Calculations on the (110) surface of SmTl (Pm-3m) (8.2 Å film) with GGA-PBEsol yield a surface formation energy of 0.7 J/m2.
Calculations on the (100) facet of Pd₇Pt₃ (C2/m) (20.6 Å thick film) with MS-PBEl yield a mean density of states in a window of roughly ±0.2 eV centred on E_F of 1.850 states/eV per atom.
Calculations on Hf_Ca in Ba₂CaMg₃ (P4/mmm) (1-in-4 replacement) with r2SCAN+SOC yield a substitution energy E_sub of 1.4 eV.
Calculations on P_Se (7-fold site) in Rb₂Se₄Sn₂Sr (C2/m) (1-in-12 replacement) with r2SCAN+rVV10 (remark: doubtful: it includes the strain energy of another functional's geometry) yield a substitution energy E_sub of 2.3 eV.
Calculations on the (010) facet of Ba₂Se₃ (P1̄) (4.9 Å thick film) with optB88-vdW yield a CBM depth below vacuum of 2.4 eV.
Calculations on a neutral B vacancy in SrIr2B2 (Fddd) (30-atom cell, from the pure elements) with PET-OMat-S (machine-learned potential) yield a formation energy E_f of 2.0 eV.
Calculations on the (10-10) surface of MgCdZnSe3 (P63mc) (10.8 Å film) with HSE yield a theoretical band gap E_g of 2.5 eV.
With HSE, we obtain for V_Cl⁰ (site 1 of 2) in Cl₆IrLiNa₂ (R3) (40-atom simulation cell, with respect to the elemental phases) (remark: doubtful: it includes the strain energy of another functional's geometry) a formation energy E_f of 2.7 eV.